Calculated properties

Q: What does HSE06 ΔSCF on r²SCAN geometries give for a pair made of an Al substitutional on Ga and an Al substitutional on Ga in wurtzite GaN (charge 0, atom: Al with 4 N at 1.89 to 1.90 Å, part of the defect) (remark: such values missed their lab check, which had only other elements)?
A: The ΔEB(Al 2p) relative to Al_Ga (q = 0) is 0.03 eV.

Q: What does r²SCAN on a learned potential's geometries give for an excess helium atom in a-TaN (ensemble average over cells) (remark: one hop may have a higher saddle; an unconverged hop may be higher; the chain of hops may not join up in DFT; a learned potential made the glass)?
A: The mean hop length along the easiest endless path is 2.3 angstrom.

Q: What does RPBE on r²SCAN geometries give for an added Zn atom in a-W50Si20N30 (relaxed from the largest voids, site-averaged) (remark: the same calculation in r2SCAN missed its lab check; a learned potential made the glass; other atoms move most in some hops; some hops end in hardly any well; the glass settled further at some sites; single hops understate the barrier to diffusion)?
A: The energy barrier of the most facile single hop is 1.43 eV and the solution energy at the transition state of the lowest-barrier hop (bulk Zn reference) is 2.25 eV.

Task: estimate the DD-PBE0 on r²SCAN geometries result for a single Al impurity atom in amorphous BN with sp² bonding (ground-state site in each structural model, averaged over models) (remark: not checked against measurements; the glass is a bond-switching model; charge or spin leaves the guest in some cells; an electronic state is unsure; a charge between them is left out, as it didn't stay on the guest).
Answer: (3+/+) defect level above the top of the valence band 0.26 eV

Task: estimate the HSE06 result for N_O defect near the interface between amorphous HfO2 and the amorphous InGa3Zn2O8 beneath it (at a depth of 1.5 Å in amorphous InGa3Zn2O8 from interface 1, with 2 Ga and 1 Hf nearest neighbors) (remark: one site in one model; its depth differs with its charge).
Answer: total spin magnetisation in charge state +5 0.00 μB, nearest-neighbour distance of the N atom (N–O), q = +5 1.202 angstrom and IAO charge of the N atom, charge state +5 0.32 e

Task: estimate the rev-vdW-DF2//r²SCAN+rVV10 result for the reaction O-H* + GaEt3 → O-GaEt2* + C2H6 (first ligand exchange) on amorphous InGaZnO4 with 6.9 × 10¹⁴ OH groups/cm² (1.16 nm² supercell) (remark: not checked against measurements; one patch of a glass that a learned potential made).
Answer: reactant Ead (negative for exothermic adsorption) -1.29 eV, ΔE from infinitely separated reactants to infinitely separated products -2.12 eV, reaction energy from separated reactants to separated products at the most favorable site found -2.17 eV, ΔE (separated reactants → adsorbed products, before desorption) -2.37 eV and desorption energy of the gaseous byproduct 0.26 eV

Q: What does PBEsol ΔSCF on r²SCAN+rVV10 geometries give for a Hf atom (bonded to 4 Cl, and to 3 O of the surface) of intact adsorbed HfCl4 on bare anatase TiO2(101) (coverage 0.86 per nm²) (remark: its lab check passed, but had no case like this; its calibration, in a metal, may not carry over; less sure for a transition metal in a compound)?
A: The Hf 4f7/2 core ionization energy (relative to the vacuum level of the surface with no adsorbate, calibrated using one experimental peak) is 22.02 eV.

Task: estimate the HSE06 result for vanadium (V, which isn't a vacancy) on Hf's site in monoclinic HfO2 [P21/c] (charge -1, spin 1, about C1 symmetry, nucleus: O with 3 Hf at 2.12 to 2.18 Å and 1 V at 2.30 Å, 2.3 Å from the atom with the most spin).
Answer: ¹⁷O HFC principal value Aii (lowest in magnitude) 0.36 MHz, ¹⁷O A-tensor eigenvalue of intermediate magnitude 0.94 MHz, ¹⁷O principal hyperfine coupling constant (largest in magnitude) 3.09 MHz and core spin-polarisation contribution to A_iso(¹⁷O) -0.61 MHz

Task: estimate the r²SCAN result for F on O's site next to F on O's site in MgO [Fm-3m] (charge 0) (remark: such values missed their lab check).
Answer: initial-state O 1s core-level binding-energy shift relative to the perfect crystal, averaged over 2 atoms 2.8 Å from the defect center -0.23 eV, initial-state O 1s core-level binding-energy shift relative to the perfect crystal, averaged over 2 atoms 3.9 Å from the defect center -0.01 eV and initial-state O 1s core-level binding-energy shift relative to the perfect crystal, averaged over 2 atoms 4.6 Å from the defect center -0.15 eV

Task: estimate the RPBE//r²SCAN+rVV10 result for the reaction Zr* + 4 F* + en(g) → Zr vacancy + ZrF4(en)(g) (en = ethylenediamine) at a top Zr atom (originally bonded to 6 F) on (100) face of β-ZrF4 (1.54 nm² surface cell) (remark: not checked against measurements).
Answer: energy of the overall reaction per atom removed -0.44 eV

Q: What does HISS give for O vacancy near the amorphous HfO2/amorphous In2O3 interface (3.7 Å into a-In2O3 from interface 1, 3 In neighbors, EF = E_VBM(a-In2O3), O2 molecule reference) (remark: one site in one model; not checked against measurements)?
A: The formation energy (q = +1) is 1.04 eV and the formation energy (q = 0) is 3.33 eV.

Task: estimate the RPBE//rev-vdW-DF2 result for OH/Si-terminated Mo3Si(110) with an O precoverage of 17.7 nm⁻² (surface cell area 1.35 nm²) (remark: the same calculation in rev-vdW-DF2 missed its lab check on clean surfaces; the surface itself rearranges; the layer rearranges into a lower form than its reference; the layer has a lower arrangement that the search missed; may include a further rebuilding of the surface).
Answer: formation energy w.r.t. H2O(g) + H2(g) -2.35 eV and change in adsorbate binding energy from the clean surface (positive = weakened, negative = strengthened) -1.82 eV

Q: What does r²SCAN give for a Mo interstitial in TaN [P-62m]?
A: The Mo Bader charge is -0.18 e, the local magnetic moment on Mo is 0 μB, the V_rel is 21.4 Å^3, the minimum Mo-N distance is 2.17 angstrom and the minimum Mo-Ta distance is 2.32 angstrom.

Q: What does collision-limit rate theory on ωB97M-V//ωB97X-D3(BJ) give for the gas-phase ligand exchange ZrH2Cl2 + BH3 → ZrH3Cl + BH2Cl (remark: not checked against measurements; no saddle was found, and the real rate may be far lower; the pair may be trapped as a complex)?
A: The log10 of an upper limit on the rate constant (cm³ molecule⁻¹ s⁻¹) at 100 °C in the high-pressure limit is -25.4, the log10 of an upper limit on the rate constant (cm³ molecule⁻¹ s⁻¹) at 200 °C in the high-pressure limit is -21.8, the log10 of an upper limit on the rate constant (cm³ molecule⁻¹ s⁻¹) at 300 °C in the high-pressure limit is -19.5 and the log10 of an upper limit on the rate constant (cm³ molecule⁻¹ s⁻¹) at 400 °C in the high-pressure limit is -17.9.

Task: estimate the HSE06 result for La on Zr's site next to La on Zr's site in monoclinic ZrO2 [P21/c] (charge -1, spin 1/2, about C1 symmetry, nucleus: Zr with 7 O at 2.05 to 2.27 Å, 2.18 Å from the atom with the most spin) (remark: this charge is never the stable one).
Answer: quadrupolar coupling constant of ⁹¹Zr 27.8 MHz, EFG asymmetry parameter η 0.89, local spin population from Voronoi analysis -0.013 electrons, s-projected spin magnetization within the atom's PAW sphere -0.002 electrons, net p-electron spin within the atom's projector augmented-wave sphere -0.001 electrons and integrated d spin density inside the atomic PAW sphere -0.011 electrons

Task: estimate the DD-PBE0 on HSE06 geometries result for a pair made of N on a lattice site and Si on a lattice site in α-Ge (at the measured lattice, charge 0, spin 1/2, about Cs symmetry, nucleus: Ge with 4 Ge at 2.44 to 2.45 Å, 2.44 Å from the atom with the most spin).
Answer: local spin population from Voronoi analysis 0.040 electrons

Task: estimate the PBEsol result for a pair made of a C substitutional on S and a S vacancy in 2H-WS2 [P63/mmc] (2H structure, cell fixed at measured values, net charge 0, local symmetry C_3v).
Answer: average distance between the defect C atom and 3 neighboring W atoms 1.971 angstrom

Task: estimate the ωB97X-D3(BJ) result for the gas-phase formation of MoO(OOH)F3 and HF from MoOF4 and H2O2 by protonolysis.
Answer: length of the first reactant's molybdenum–fluorine bond undergoing reaction 1.84 angstrom, Mo-F Mayer BO (reacting bond, reactant 1) 0.90, Hirshfeld charge of Mo in the first reactant 1.13 e, separation between the H and O atoms of the second reactant's reacting bond 0.97 angstrom and MBO of the reacting H–O bond in reactant 2 0.98

Q: What does r²SCAN+rVV10 give for the band of the Si-O stretch of OH bonded to Si (mixed with the motion of the slab's own bonds; the lower in wavenumber of 2 such; one mode per cell) at the reacting site before the step O-HfCl3* + MeNH2 → O-HfCl2(NHMe)* + HCl (earlier: HfCl4 binds at O-H and loses Cl as HCl) on α-cristobalite SiO2(101) with 4.9 single silanols per nm² (1.6 nm² cell) (remark: not checked against measurements)?
A: The integrated IR absorption intensity per cell, polarised along the surface normal is 38 km/mol.

Task: estimate the LAK on r²SCAN geometries result for an O atom (neighbours Ga at 1.84 Å (which has 4 O), Ga at 1.89 Å (4 O), In at 2.35 Å (6 O), In at 2.54 Å (3 O); 3.66 Å from the defect) at an O vacancy holding one H (charge -1; as H on metal; the missing O was bonded to 1 In and 3 Ga; nearest metals Ga at 1.7 Å, Ga at 1.9 Å, Ga at 2.2 Å, In at 2.5 Å and Ga at 3.4 Å) in non-crystalline In-Ga oxide of metal composition In:Ga = 1:2 (remark: such values missed their lab check; a learned potential made the glass; it may ionize in a larger cell; metals trap two of the electrons, and in HSE06 such forms are almost never as stable as charge +1).
Answer: ¹⁷O C_Q -4.51 MHz and EFG asymmetry parameter η 0.46

Task: estimate the r²SCAN+rVV10 result for the band of the twist of CH2 bonded to C and three Mo (mixed with the twist of CH2 bonded to C and two Mo; one mode per cell) at the reacting site after the step Et* → CH2=CH2* + H* (earlier: Et is adsorbed alone) on clean Mo(110) surface (cell area 1.1 nm²) (remark: the product may have lower forms).
Answer: portion of the band attributable to the stated motion 43 %

Q: What does r²SCAN+rVV10 give for a freestanding (001)-oriented monoclinic ZrO2 (P21/c) thin film with a thickness of 6 cation layers (2×1, bare, 1 Y for Zr and 1 interstitial H per cell (54 Å²), dopants in the middle layers of the film) (remark: not checked against measurements)?
A: The average change in bond vectors upon doping, cation layer 1 counted inward from the surface, mean over both sides is 0.08 angstrom, the average change in bond vectors upon doping, cation layer 2 counted inward from the surface, mean over both sides is 0.15 angstrom and the average change in bond vectors upon doping, cation layer 3 counted inward from the surface, mean over both sides is 0.17 angstrom.

Task: estimate the r²SCAN result for a Zr atom (bonded to 5 O at 2.17 to 2.34 Å; bonded to the added O; 2.5 Å into the orthorhombic Hf0.5Zr0.5O2 from the electrode's outer plane that the polarization points towards) at interstitial O (1.4 Å outside the electrode's outer plane that the polarization points towards) in a stack of orthorhombic Hf0.5Zr0.5O2 between TiN(111) electrodes (remark: one small model of the interface; the stack's own moments are left out).
Answer: ground-state net Bader charge on the zirconium atom 1.50 e and core-hole-induced increase in on-site electron occupation for bands within about 1 eV of EF 0.63

Q: What does HSE06 give for a pair made of a Ge substitutional on Al and a Mg substitutional on Al in α-Al2O3 [R-3c] (most stable configuration of each charge state) (remark: not checked against measurements)?
A: The V_rel (q = 0) is 5.3 Å^3, the slope of the defect formation energy versus biaxial strain in the (001) plane (tensile positive) for charge state 0 is -145 meV/% and the ∂E_form/∂ε for [100] uniaxial loading with free lateral relaxation, tensile strain positive, charge 0 is -51 meV/%.